{"compound": "RbAu(IO3)4", "space_group": "C2, monoclinic", "method": "r²SCAN+rVV10", "net spin moment [μB/atom]": 0.00}
{"compound": "CrO(OH)", "space_group": "Pmn21, orthorhombic", "method": "r²SCAN+U", "net spin moment [μB/atom]": 0.00}
{"compound": "NaCrVF6", "space_group": "R3, rhombohedral", "method": "r²SCAN+U", "net spin moment [μB/atom]": 0.00}
{"compound": "Y2NiAu", "space_group": "Amm2, orthorhombic", "method": "DFT-r2SCAN", "net spin moment [μB/atom]": 0.00}
{"compound": "Ba2SrWO6", "space_group": "R-3, rhombohedral", "method": "HSEsol", "net spin moment [μB/atom]": 0.00}
{"compound": "RbLa2CuS6", "space_group": "C2/c", "method": "r²SCAN+rVV10", "net spin moment [μB/atom]": 0.00}
{"compound": "KMgP", "space_group": "P213, cubic", "method": "HSEsol", "net spin moment [μB/atom]": 0.00}
{"compound": "EuNi4B", "space_group": "P6/mmm, hexagonal", "method": "DFT-PBE", "net spin moment [μB/atom]": 1.10}
{"compound": "Mg2Te", "space_group": "I-4m2, tetragonal", "method": "r²SCAN+rVV10", "net spin moment [μB/atom]": 0.00}
{"compound": "NaTl2WF6", "space_group": "Fm-3m, cubic", "method": "DFT-r2SCAN", "net spin moment [μB/atom]": 0.30}
{"compound": "Fe(BF4)F", "space_group": "P4/n", "method": "r²SCAN+U", "net spin moment [μB/atom]": 0.00}
{"compound": "CaFe11O16", "space_group": "C222, orthorhombic", "method": "r²SCAN+U", "net spin moment [μB/atom]": 1.00}
{"compound": "SrAl2P2", "space_group": "P63/mmc, hexagonal", "method": "DFT-HSE06", "net spin moment [μB/atom]": 0.00}
{"compound": "Li2BaF4", "space_group": "P6322", "method": "DFT-r2SCAN", "net spin moment [μB/atom]": 0.00}
{"compound": "BiCoAsO6", "space_group": "P312", "method": "r²SCAN+U", "net spin moment [μB/atom]": 0.00}
{"compound": "YCuAl2", "space_group": "Cm, monoclinic", "method": "DFT-r2SCAN", "net spin moment [μB/atom]": 0.00}
{"compound": "AgNiF3", "space_group": "C2/m, monoclinic", "method": "r²SCAN+U", "remark": "the magnetic order is undecided", "net spin moment [μB/atom]": 0.40}
{"compound": "BaTeF6", "space_group": "R-3m, rhombohedral", "method": "DFT-r2SCAN", "net spin moment [μB/atom]": 0.00}
{"compound": "Sc3OsBe3Si2", "space_group": "P-62m, hexagonal", "method": "DFT-r2SCAN", "net spin moment [μB/atom]": 0.00}
{"compound": "ErIrGe", "space_group": "Pnma, orthorhombic", "method": "DFT-PBE", "remark": "4f moments left out", "net spin moment [μB/atom]": 0.00}
{"compound": "Cs2CrSnCl6", "space_group": "I4/mmm, tetragonal", "method": "DFT-HSE06", "net spin moment [μB/atom]": 0.40}
{"compound": "TiB4CO6", "space_group": "F-43m, cubic", "method": "DFT-r2SCAN", "net spin moment [μB/atom]": 0.00}
{"compound": "NaAu2", "space_group": "Fd-3m", "method": "DFT-PBE", "net spin moment [μB/atom]": 0.00}
{"compound": "Ta4V3", "space_group": "P6/mmm, hexagonal", "method": "DFT-r2SCAN", "net spin moment [μB/atom]": 0.00}
{"compound": "K2BaI4", "space_group": "I-42d", "method": "DFT-r2SCAN", "net spin moment [μB/atom]": 0.00}
{"compound": "Ti2B2Sb", "space_group": "P-6m2, hexagonal", "method": "DFT-PBE", "net spin moment [μB/atom]": 0.00}
{"compound": "dolomite-type BaTi(BO3)2", "space_group": "R-3", "method": "r²SCANh", "net spin moment [μB/atom]": 0.00}
{"compound": "Ta4OsC3", "space_group": "P63/mmc, hexagonal", "method": "DFT-PBE", "net spin moment [μB/atom]": 0.00}
{"compound": "TaMnGe", "space_group": "P-62m, hexagonal", "method": "DFT-r2SCAN", "remark": "the magnetic order is undecided", "net spin moment [μB/atom]": 0.00}
{"compound": "Ag3AuTe2", "space_group": "Pc, monoclinic", "method": "r²SCAN+rVV10", "net spin moment [μB/atom]": 0.00}
{"compound": "YBiS3", "space_group": "Pnma, orthorhombic", "method": "HSE06+D3", "net spin moment [μB/atom]": 0.00}
{"compound": "TiB4O8", "space_group": "I41/a, tetragonal", "method": "DFT-HSE06", "net spin moment [μB/atom]": 0.00}